Computed values

Compound; Space group; Case; Method; Remark; Density of states within about 0.2 eV of the Fermi level [states/eV per atom]
TaSn₃S₄Se₄; Pm; two-dimensional structure, 3 layers; HSE06+D3(BJ); doubtful; 0.181